First-principles data

1. Ga3SbN3As (P3m1, trigonal): HSE volume 14.6 Å³ per atom